When monoclinic PtY6As2Se3 in C2/m, no. 12 is calculated with DFT (r2SCAN), the average interband ε₂ between 800 and 2500 nm is 18.